DFT results

| formula | system | method | remark | result |
|---|---|---|---|---|
| aqueous Si–H oxidation of Si(OH)2F-H with peracetic acid as the oxidant | 3 further explicit waters, etchant at 1 mol/L, multistep oxidation | ωB97M-V/SMD//B3LYP-D4 | this method missed its lab check; probably too high, as this functional overestimates saddles with a long O-O bond | activation free energy at 25 °C (largest rise from the reactants or any earlier minimum) 94.8 kJ/mol; log10 of the per-bond transition state theory rate in s⁻¹ at 25 °C in 1 M etchant -3.8; log_10 of the per-bond second-order Eyring rate constant (M⁻¹ s⁻¹) at 25 °C in the dilute limit -3.8 |
| CH/t-MoSi2(112), Si-terminated surface | 1.24 nm² cell | optB88-vdW//rev-vdW-DF2 | not checked against measurements | ΔE_f per adsorbate at 0.8 nm^-2 vs. CH4(g) and H2(g), mean 0.78 eV; ΔE_f per adsorbate at 3.2 nm^-2 vs. CH4(g) and H2(g), mean 0.91 eV; ΔE_f per adsorbate at 9.7 nm^-2 vs. CH4(g) and H2(g), mean 1.29 eV |
| low quartz (SiO2) | complex formed by an Al-for-Si substitution and the H interstitial, charge +1, spin 1/2, about C1 symmetry, nucleus: Al with 4 O at 1.66 to 1.83 Å, part of the defect, 1.76 Å from the atom with the most spin | PBEsol on HSE06 geometries | HSE06, which gave the structure, may spread the hole too far | ²⁷Al nuclear quadrupole coupling constant (NQCC) -13.9 MHz; Voronoi spin population of the atom -0.006 electrons |
| As substituting for Si at the Σ5 (001) twist grain boundary in diamond-cubic Si | substituting for Si 0.6 Å from the boundary plane, charge +1, one solute atom per 1.48 nm² | r²SCAN | not checked against measurements; no finite-size charge correction | E_seg relative to a substitutional site in bulk Si (negative if bound) -0.26 eV |